{"formula": "KVSe2", "sg": "R3m", "xc": "r2SCAN", "magnetization M [Bohr magnetons per atom]": 0.5}
{"formula": "MnFePd3Ni3", "sg": "Pmmm", "case": "+0.8% [010] uniaxial strain", "xc": "LDA", "magnetization M [Bohr magnetons per atom]": 1.2}
{"formula": "AgCo2AsO4", "sg": "Pmn21", "xc": "PBE+U", "magnetization M [Bohr magnetons per atom]": 0.0}
{"formula": "AgCrS2", "sg": "R3m", "case": "biaxially strained by -1% in the (0001) plane", "xc": "HSEsol", "magnetization M [Bohr magnetons per atom]": 0.8}
{"formula": "Mn3Ge", "sg": "P63/mmc", "expt.": "Mn3Ge (D0_22, I4/mmm): saturation moment per atom 0.23 μB (298 K, composition Mn3.4Ge)", "xc": "PBE", "magnetization M [Bohr magnetons per atom]": 1.2}
{"formula": "RbKFe2F6", "sg": "P4/mmm", "xc": "PBE+U", "magnetization M [Bohr magnetons per atom]": 0.0}
{"formula": "Li2MnF4", "sg": "Cmmm", "case": "+2% biaxial strain in the (001) plane", "xc": "PBE+U", "magnetization M [Bohr magnetons per atom]": 0.7}
{"formula": "Gd2CoTiO6", "sg": "Fm-3m", "xc": "HSE06", "remark": "doubtful: the run may have ended in a false, metastable or unconverged electronic or spin state", "magnetization M [Bohr magnetons per atom]": 1.5}
{"formula": "NbWV2O8", "sg": "P2/m", "case": "+1% [100] uniaxial strain", "xc": "revPBE", "magnetization M [Bohr magnetons per atom]": 0.3}
{"formula": "LaNiGeSi", "sg": "Pnma", "xc": "PBE", "magnetization M [Bohr magnetons per atom]": 0.0}
{"formula": "Ta2V2Ni2C", "sg": "I-4m2", "xc": "PBE", "magnetization M [Bohr magnetons per atom]": 0.0}
{"formula": "Y4Cr6Pt7", "sg": "R-3m", "xc": "PBE", "magnetization M [Bohr magnetons per atom]": 0.0}
{"formula": "Cd2MnSeTe2", "sg": "Imm2", "xc": "PBEsol", "magnetization M [Bohr magnetons per atom]": 0.8}
{"formula": "Fe3PtPdNi", "sg": "Pmm2", "xc": "PBEsol", "magnetization M [Bohr magnetons per atom]": 1.7}
{"formula": "Cu2FeSnSe4", "sg": "I-42m", "xc": "PBEsol", "magnetization M [Bohr magnetons per atom]": 0.0}
{"formula": "Bi2FeNiO6", "sg": "R3", "xc": "PBE+U", "magnetization M [Bohr magnetons per atom]": 0.2}
{"formula": "Mg3Mn4O7", "sg": "Immm", "case": "biaxially strained by -3.6% in the (100) plane", "xc": "PBEsol", "magnetization M [Bohr magnetons per atom]": 1.3}
{"formula": "MoReSe4", "sg": "P-6m2", "xc": "PW91", "magnetization M [Bohr magnetons per atom]": 0.0}
{"formula": "CoRhAl2", "sg": "P4/mmm", "xc": "PBE", "magnetization M [Bohr magnetons per atom]": 0.1}
{"formula": "CoAl", "sg": "Pm-3m", "case": "keeping the IrAl lattice", "xc": "vdW-DF-cx", "magnetization M [Bohr magnetons per atom]": 0.0}
{"formula": "CaV2B2O7", "sg": "R-3c", "xc": "r2SCAN", "magnetization M [Bohr magnetons per atom]": 0.0}
{"formula": "FeCoNi2", "sg": "Cm", "xc": "LDA", "magnetization M [Bohr magnetons per atom]": 1.3}
{"formula": "Mo4InSe8", "sg": "F-43m", "case": "+3% [110] uniaxial strain", "xc": "PBE", "remark": "doubtful: the cells may differ in a second way, such as a distortion that only some of them made, so their differences needn't come from the stated change", "magnetization M [Bohr magnetons per atom]": 0.0}
{"formula": "SrMgNi4O8", "sg": "I-4m2", "case": "spins antiparallel between neighbouring (100) planes", "xc": "PBEsol+U", "magnetization M [Bohr magnetons per atom]": 0.0}
{"formula": "MoAg6", "sg": "Fm-3m", "xc": "vdW-DF", "magnetization M [Bohr magnetons per atom]": 0.6}
{"formula": "MnMg", "sg": "Pm-3m", "xc": "r2SCAN+rVV10", "remark": "not the ground state", "magnetization M [Bohr magnetons per atom]": 2.0}
{"formula": "Fe3GaO6", "sg": "R3", "case": "+1% biaxial (0001) strain at constant perpendicular cell length", "xc": "PBE", "magnetization M [Bohr magnetons per atom]": 0.5}
{"formula": "LuNi5", "sg": "P6/mmm", "case": "-1% [1-100] uniaxial strain", "xc": "PBE", "magnetization M [Bohr magnetons per atom]": 0.3}
{"formula": "NaCoZr2F11", "sg": "C2/m", "xc": "HSE06", "magnetization M [Bohr magnetons per atom]": 0.2}
{"formula": "Mn2SSe", "sg": "P3m1", "case": "-0.8% biaxial strain in the (10-10) plane", "xc": "PBE", "remark": "not the ground state", "magnetization M [Bohr magnetons per atom]": 2.5}
{"formula": "Pb2FeCoO6", "sg": "Fm-3m", "xc": "r2SCAN", "magnetization M [Bohr magnetons per atom]": 0.6}
{"formula": "Eu2NiMoO6", "sg": "Fm-3m", "xc": "PBE+U", "magnetization M [Bohr magnetons per atom]": 1.6}